First-principles data

Crystal	Symmetry	System	Theory	Volume [Å³/atom]
orthorhombic ZrCoGe	No. 62	(001) in-plane biaxial strain of -0.5%	MACE-MPA-0 (machine-learned potential)	15.6